Computed values

Compound; Space group; Case; Theory; Remark; Result
tetragonal CaRuCuSi2; I-4m2; (100) surface, 8.0 Å film; PBEsol; -; E_vac − EF 3.97 eV
trigonal Zr6GeSb2; P31m; -; r2SCAN+SOC; -; electronic density of states near the Fermi level (within about 0.4 eV) 0.549 states/eV per atom
orthorhombic CrCo5; Amm2; (010) surface, 3.7 Å film; r2SCAN; -; "electronic density of states near the Fermi level (within about 0.2 eV) 1.078 states/eV per atom; spin polarization near EF -38.50 %; maximum spin magnetic moment on a single atom 2.115 Bohr magnetons"
trigonal ordered Mg0.25Cd0.75S0.25Te0.75; P3m1; -; r2SCAN; -; "lattice parameter a 4.487 Å; lattice constant c 14.71 Å"
tetragonal Ti5RhSb2; I4/mcm; (101) surface, 6.9 Å film; r2SCAN; -; electronic density of states near the Fermi level (within about 0.2 eV) 1.238 states/eV per atom
tetragonal Cu4Zn4Al; I4/mmm; (100) surface, 7.8 Å film; r2SCAN; -; E_vac − EF 4.23 eV
RbLi2YCl6; R-3; neutral Cl vacancy, 40-atom cell, from the pure elements; r2SCAN; -; formation enthalpy 4.80 eV
Sr8PtBi5; I-4; neutral Pt-on-Bi antisite (site 1 of 2), 28-atom cell; OFR2; -; electronic density of states near the Fermi level (within about 0.4 eV) 0.503 states/eV per atom
trigonal Pt7Zn2; P-31m; -; HSEsol; -; electronic density of states near the Fermi level (within about 0.4 eV) 0.537 states/eV per atom
orthorhombic Ca2Ti2SO5; Fmm2; -; HSE06; -; volume 14.0 Å³/atom
monoclinic Y3Ag8; C2/m; (100) surface, 9.1 Å film; HISS; -; theoretical electronic band gap 0.00 eV
orthorhombic Cr2CO; Cmcm; -; HSE06; -; maximum spin magnetic moment on a single atom 2.422 Bohr magnetons
monoclinic MnFeIr4Ga8; C2/m; -; PBEsol; -; "electronic density of states near the Fermi level (within about 0.4 eV) 0.481 states/eV per atom; spin polarization near EF -40.22 %; highest zone-center phonon frequency of the computed cell 266.6 cm⁻¹; maximum spin magnetic moment on a single atom 3.203 Bohr magnetons; enthalpy of mixing ΔH_mix from the R-3m end members MnIr2Ga4 and FeIr2Ga4 0.121 meV/atom"
orthorhombic CuBSTe; I212121; -; HSE06; -; bulk modulus 82 GPa
hexagonal URhIn; P-62m; -; PBEsol; -; volume 20.0 Å³/atom
hexagonal Ti4RuAlN2; P-6m2; -; PBEsol; -; bulk modulus 199 GPa
monoclinic CaMnF6; C2/m; (100) surface, 7.8 Å film; PBEsol; -; E_vac − E_VBM 8.19 eV
orthorhombic ordered Mg0.5Zn0.5O; Pmma; (100) surface, 6.4 Å film; HSE06; -; E_vac − E_VBM 6.02 eV
Mg2NF; I41/amd; (110) surface, 8.9 Å film; HSEsol; -; EA 2.75 eV
ceria (CeO2); -; (311) surface, 9.8 Å film; HSE06; -; "mean nearest-neighbour distance 2.182 Å; separation of the film's two opposite outermost atomic planes 8.678 Å; smallest interatomic separation 1.986 Å"
FeNiTe; -; Mn on the Fe site in a sheet, 1 in 8; PBEsol; doubtful; net spin magnetisation per cell 20.05 Bohr magnetons
orthorhombic In4NP3; Amm2; As on the N site, 1 in 4; HISS; -; "theoretical largest energy gap near the Fermi level 0.445 eV; theoretical HOMO-LUMO energy gap ΔEHL 0.445 eV"
Ta3AlB8; P6/mmm; Ti substituting for Ta (site 1 of 2), 1 in 12; r2SCAN; -; electronic density of states near the Fermi level (within about 0.4 eV) 0.235 states/eV per atom
Ti2Pt; I4/mmm; (100) surface, 11.0 Å film; HSE06; doubtful: it includes the strain energy of another functional's geometry; surface energy 2.43 J/m^2
orthorhombic Cu2SiSe3; Imm2; neutral antisite Se on the Cu sublattice, 30-atom cell; r2SCAN; -; "mean outward relaxation of the nearest neighbours around the defect 0.342 Å; largest host-atom relaxation distance 0.893 Å"
Ir5Pt; P4/mmm; (110) surface, 7.7 Å film; MS-PBEl; doubtful: it includes the strain energy of another functional's geometry; surface energy 3.10 J/m^2
tetragonal RhCu5; P4/mmm; -; PBEsol; -; electronic density of states near the Fermi level (within about 0.2 eV) 0.677 states/eV per atom
SrAgAuSiTe3Se; P1; -; PET-OMat-S (machine-learned potential); -; Debye temperature derived from elastic moduli 122.0 K
rhombohedral KInSbH; R3m; -; DD-r2SCANH; -; "theoretical largest energy gap near the Fermi level 1.781 eV; theoretical HOMO-LUMO energy gap ΔEHL 1.781 eV"
monoclinic Sr5AgO6; C2/m; (010) surface, 10.5 Å film; r2SCAN; -; E_vac − EF 2.46 eV
orthorhombic GeSeTe; Pmm2; free-standing 2D crystal, 5 layers; vdW-DF3-opt2; doubtful; E_vac − EF 4.78 eV
KSrBi; P63/mmc; (10-10) surface, 5.1 Å film; WC; -; E_vac − EF 2.69 eV